Simulation summary

When Ba₂La₂NiW₂O₁₂ (R3̄m, rhombohedral) is calculated with r2SCAN+U shifted to the HSE06 gap, the static refractive index n(0) is 2.16, the high-frequency dielectric constant ε∞ is 4.69, the index of refraction n for 589 nm light is 2.22, the double refraction at long wavelengths is 0.065, the optical anisotropy Δn (589 nm) is 0.075 and the Abbe coefficient is 28.

When Rb₄Mg₃F₁₀ (I4/mmm, tetragonal) is calculated with r2SCAN shifted to the HSE06 gap, the static refractive index n(0) is 1.45, the high-frequency dielectric constant ε∞ is 2.09, the index of refraction n for 589 nm light is 1.45, the double refraction at long wavelengths is 0.000, the optical anisotropy Δn (589 nm) is 0.000 and the Abbe coefficient is 120.

We ran r2SCAN shifted to the HSE06 gap on Sn5(PO4)6 (R-3) and found that its static refractive index n(0) is 1.69, its high-frequency dielectric constant ε∞ is 2.86, its index of refraction n for 589 nm light is 1.71, its double refraction at long wavelengths is 0.022, its optical anisotropy Δn (589 nm) is 0.022 and its Abbe coefficient is 47.

When Ba2SrAl2P4 (C2/m) is calculated with r2SCAN+rVV10 shifted to the HSE06 gap, the static refractive index n(0) is 2.86, the high-frequency dielectric constant ε∞ is 8.18, the index of refraction n for 589 nm light is 3.24, the double refraction at long wavelengths is 0.100, the optical anisotropy Δn (589 nm) is 0.302 and the direct optical absorption onset E_onset at 1 μm⁻¹ is 1.29 eV.